Computed values

| compound | space group | functional | remark | result |
|---|---|---|---|---|
| hexagonal Y₂BiSe (10-11) surface | No. 194 | r2SCAN meta-GGA | - | surface energy 0.8 J/m² |
| LiCuMnSnO4 | I-4 | r2SCAN+U | the magnetic order is undecided | net moment 0.6 μB per atom |